monoclinic Al3Ga3As2Sb4 (Pc, monoclinic), 2 + 2 superlattice by PBE → average distance d_avg from Ga to the 4 nearest atoms 2.632 Å, average distance d_avg from Al to the 4 nearest atoms 2.632 Å
monoclinic In4AlGaN6 (Pm, monoclinic), 1 + 1 superlattice by PBEsol → average distance d_avg from Ga to the 4 nearest atoms 2.030 Å, average distance d_avg from Al to the 4 nearest atoms 1.972 Å
monoclinic ordered Al0.5Ga0.5P0.5As0.25Sb0.25 (C2, monoclinic), 1 + 1 superlattice by PBEsol → average distance d_avg from Ga to the 4 nearest atoms 2.459 Å, average distance d_avg from Al to the 4 nearest atoms 2.462 Å
monoclinic ordered In0.25Ga0.25Al0.5N (Pm, monoclinic), 1 + 1 superlattice by PBE → average distance d_avg from Ga to the 4 nearest atoms 1.991 Å, average distance d_avg from In to the 4 nearest atoms 2.134 Å
monoclinic ordered Al0.5Ga0.5As0.5Sb0.5 (Pm, monoclinic), 2 + 2 superlattice by PBE → average distance d_avg from Ga to the 4 nearest atoms 2.597 Å, average distance d_avg from Al to the 4 nearest atoms 2.595 Å
monoclinic ordered In0.25Ga0.25Al0.5P (Pm, monoclinic), 3 + 3 superlattice by PBEsol → average distance d_avg from Ga to the 4 nearest atoms 2.387 Å, average distance d_avg from In to the 4 nearest atoms 2.511 Å